Computed values

Compound  Case  Functional  ¹⁴N isotropic hyperfine coupling constant [MHz]  Axial part b of the ¹⁴N hyperfine interaction (A∥ = a_iso + 2b) [MHz]  ¹⁴N NQCC [MHz]  net unpaired spin inside the atomic Voronoi polyhedron [electrons]
w-AlN  Ge incorporated on the Al sublattice next to Zr incorporated on the Al sublattice, charge -1, spin 1/2, about Cs symmetry, nucleus: N with 3 Al at 1.85 to 1.89 Å and 1 Zr at 2.14 Å, 2.14 Å from the atom with the most spin, mean of 2 alike  PBEsol on HSE06 geometries  0.11  1.47  -0.78  0.042